Calculated properties

* [Al(C$_{3}$H$_{2}$O$_{4}$)$_{3}$]3− in water, octahedral, singlet, ligand bound by 6 carboxyl O; ligand, in any protonation state: malonate: ωB97M-V/SMD//B3LYP-D4 with no outer waters WBI(Al–O_carboxyl) 0.40